Computed values

compound	space group	case	theory	remark	result
Si2H6* + Cl* → SiH3SiH2* + HCl* on Ru(0001) (5.9 Cl/nm² precoverage)	-	1.02 nm² cell	optB88-vdW//rev-vdW-DF2	the same calculation in rev-vdW-DF2 missed its lab check on clean surfaces' barriers; an adsorbate has partly split; it may split as it lands; the barrier may be too high, as the path starts above the reactants' lowest state; a lower path, on which other bonds change too, may exist; the barrier may be too low, as DFT didn't follow the whole path	activation barrier with respect to the separately adsorbed reactants 1.83 eV
(101) surface of α-cristobalite SiO2 with 4.9 Q³ silanols/nm²	-	band of the O-H stretch of hydrogen-bonded OH bonded to Hf and Si (one mode per cell) at the reacting site after the step O-SiMe3* + HfCl4 → O-HfCl3* + SiMe3Cl (earlier: SiMe3(NMe2) binds at O-H and loses NMe2 as HNMe2), 1.6 nm² cell	GGA-PBEsol	not checked against measurements; the product may have lower forms; rough, from few k-points	IR intensity per cell summed over both in-plane directions 850 km/mol
non-crystalline In–Ga–Zn oxide with [In]:[Ga]:[Zn] = 1:1:2	-	Zn atom (neighbours O at 1.94, 1.94 and 2.03 Å; H at 1.76 Å; nearest metal In at 3.08 Å; 1.76 Å from the defect) at an O vacancy holding two H (charge +2; as one H on metal and a hydroxyl; the missing O was bonded to 2 In and 2 Zn; nearest metals Zn at 1.9 Å, In at 2.2 Å, In at 2.5 Å, Zn at 2.6 Å and Ga at 3.3 Å)	r²SCAN	such values missed their lab check; a learned potential made the glass	⁶⁷Zn quadrupolar coupling constant C_Q -21.4 MHz; quadrupolar asymmetry parameter η_Q 0.70
amorphous Ga-Zn-O with Ga:Zn = 1:1	-	Ga atom (bonded to 4 O; 3.67 Å from the defect) at an O vacancy holding two H (charge 0; as two H on metals; the missing O was bonded to 2 Ga and 1 Zn; nearest metals Ga at 1.7 Å, Ga at 2.9 Å, Ga at 3.1 Å, Zn at 3.6 Å and Ga at 3.7 Å)	HSE06 on r²SCAN geometries	such values missed their lab check; a learned potential made the glass; includes a lasting rearrangement of the glass	⁷¹Ga QCC (C_Q) -9.3 MHz
α-Al2O3	R-3c	Mg incorporated on the Al sublattice complexed with Si incorporated on the Al sublattice, charge +1, spin 1/2, about C1 symmetry, nucleus: Si with 6 O at 1.76 to 1.89 Å, part of the defect, 5.56 Å from the atom with the most spin	HSE	the isotropic part lacks core polarization	isotropic HFCC of ²⁹Si 0.04 MHz; ²⁹Si anisotropic HFCC A_aniso (A∥ = A_iso + 2A_aniso) -0.08 MHz
SiH3SiHSiH3 adsorbed on Ru/Si-terminated CsCl-type RuSi(110) precovered with 2.1 tmm per nm²	-	0.97 nm² cell, tmm: trimethylenemethane	rev-vdW-DF2	the surface itself rearranges; a bond is so stretched that an adsorbate may be little more than its pieces; the layer rearranges into a higher form than its reference, and a lower one may exist	net adsorbate charge (Bader partitioning of the electron density) 0.21 e; change in work function due to adsorption -0.07 eV; highest harmonic wavenumber of the adsorbate 2073 cm⁻¹
non-crystalline In–Ga–Zn oxide with [In]:[Ga]:[Zn] = 1:3:2	-	O atom (of a hydroxyl; neighbours Ga at 1.88 Å (which has 4 O), In at 2.14 Å (5 O); H at 1.007 Å; 1.01 Å from the defect) at interstitial H (charge +1; as a hydroxyl; nearest metals Ga at 2.4 Å, In at 2.7 Å, In at 2.7 Å, Ga at 3.0 Å and Zn at 3.3 Å)	r²SCAN with half a core hole	such values missed their lab check; a learned potential made the glass	O K-edge absorption onset shift relative to the same atom without the defect 1.80 eV; shift in the center of gravity of the O K-edge absorption relative to the same atom without the defect 1.57 eV
P42/nmc tetragonal Hf0.5Zr0.5O2 containing 12.5% lanthanum and 6.25% molybdenum on the metal sites	-	stress-free, one quasi-random Hf13Zr13La4Mo2O64 cell	r²SCAN+rVV10	the tetragonal cell is distorted, and is tetragonal only on average	effective coordination number (ECN) of Mo 4.5; mean bond length around Mo 1.836 Å; effective coordination number (ECN) of O 3.0; mean bond length around O 2.117 Å
H2O* + F* → HF* + OH* on Mo(321) (10.8 F/nm² precoverage)	-	1.11 nm² cell	optB88-vdW//rev-vdW-DF2	the same calculation in rev-vdW-DF2 missed its lab check on clean surfaces' barriers; it binds differently on the clean surface	change in transition-state energy from the clean surface, with both energies relative to the gas 1.27 eV
hydrogenated amorphous carbon (a-C:H, 36 at.% H, C96H54 cell)	-	reaction C-C + HBr → C-Br + H-C of one molecule with one C-C bond, at one 1.58 Å bond picked for a low transition state, with the attacked C bonded to 4 C, and the leaving C to 1 H and 2 C at angles of 110° and 125° to the bond	PBE0-D3(BJ) on r²SCAN+rVV10 geometries	not checked against measurements; the glass is a bond-switching model; the molecule is no longer intact at the start	energy of the molecular precursor state relative to the gas-phase molecule plus the empty glass -1.37 eV
6-cation-layer rutile (P42/mnm) SnO2(110) slab in vacuum	-	2×1 cell, bare, doped with 1 Ti for Sn per 43 Å² cell, dopants in the second cation layer	r²SCAN+rVV10	not checked against measurements	mean bond-vector displacement upon doping in cation plane 1 from the face nearest the dopants 0.02 Å; mean bond-vector displacement upon doping in cation plane 2 from the face nearest the dopants 0.05 Å; mean bond-vector displacement upon doping in cation plane 3 from the face nearest the dopants 0.03 Å; mean bond-vector displacement upon doping in cation plane 4 from the face nearest the dopants 0.01 Å; mean bond-vector displacement upon doping in cation plane 5 from the face nearest the dopants 0.00 Å; mean bond-vector displacement upon doping in cation plane 6 from the face nearest the dopants 0.00 Å
MoP	P-6m2	substrate-free layer, 1.13 nm thick, parallel to the (11-20) plane, 7 atomic layers, with 5.6 Cl atoms/nm² adsorbed in an ordered layer on the top face, 300 K, current along [0001]	RPBE on rescaled r²SCAN geometries	not checked against measurements; functionals differ widely on its moments; the adsorbed atoms are so close that they probably repel and overlap; for the clean film: very sensitive to the Fermi level	ballistic conductance relative to the clean film along the same crystal direction 1.18
hexagonal La2O3	P-3m1	F incorporated on the O sublattice complexed with an O vacancy, charge -3, spin 1, on the O site with 6 La at a mean 2.73 Å and the O site with 4 La at a mean 2.39 Å, about C1 symmetry, nucleus: La with 6 O at 2.41 to 2.94 Å, 3.71 Å from the atom with the most spin	DD-PBE0 on HSE06 geometries	the ground state is unsure	integrated spin magnetization in the atom's Voronoi volume 0.109 electrons
amorphous In-Ga-O with In:Ga = 1:5	-	Ga atom (bonded to 4 O; 3.29 Å from the defect) at an O vacancy holding one H (charge +1; as H on metal; the missing O was bonded to 1 In and 2 Ga; nearest metals Ga at 1.6 Å, Ga at 2.0 Å, In at 2.5 Å, Ga at 3.3 Å and Ga at 3.6 Å)	r²SCAN	such values missed their lab check; a learned potential made the glass	⁷¹Ga QCC (C_Q) -19.6 MHz; quadrupolar asymmetry parameter η_Q 0.44
monoclinic ZrO2	-	As incorporated on the O sublattice, on the O site with 3 Zr neighbours at a mean 2.09 Å, net spin 1 μB at charge +6 and 0 μB at charge +5, in a metastable form at charge +5	HISS	it has rearranged away from the named sites; one charge is never the lowest (negative U); an unsure charge correction; such values missed their lab check	PL FWHM (0 K, electron capture, initial charge +6) 0.61 eV
monocation [VO2(C2H4O2)2(H2O)2]⁺ in water solution	-	octahedral, singlet, ligand bound by 2 carboxyl O, protonated at carboxyl O ×2; ligand, in any protonation state: acetate	B3LYP-D4/C-PCM with 12 explicit outer waters	-	average bond distance between V and the carboxyl O of the ligand 2.330 Å; mean distance from vanadium to its oxo oxygen atoms 1.615 Å; average V–O_w bond distance 1.979 Å; no. of H-bonds donated to outer H₂O 4; number of H-bonds accepted by the solute from the outer waters 3